DFT results

At the DFT-r2SCAN level, Mn₆CrTi₅ (Immm, No. 71) (in the V₅CrMn₆ lattice) shows a mean nearest-neighbor separation of 2.427 Å and an avg. NN distance at the Ti site (8 neighbors) of 2.473 Å. At the rev-vdW-DF2 level, Mo₃WSe₃Te₅ (P3m1, No. 156) (ε_biax = +3% in the (0001) plane, all other strains zero) shows a mean nearest-neighbor separation of 2.666 Å, a shortest W nearest-neighbour distance of 2.741 Å and a distance from tungsten to the furthest atom in its first coordination sphere of 2.741 Å. According to DFT-PBEsol, Hg₈S₃O₂SeTe₂ (Pmm2, No. 25) (in the Cd₈S₃O₂SeTe₂ lattice) has a mean nearest-neighbor separation of 2.423 Å and an average first-shell bond length around the Hg site of 2.467 Å. According to DFT-r2SCAN, Ga₅AsSb₄ (I-4, No. 82) has a mean nearest-neighbor separation of 2.561 Å, a lattice parameter along the a axis of 9.545 Å, a cell length c of 6.039 Å and an avg. NN distance at the Ga site (4 neighbors) of 2.616 Å.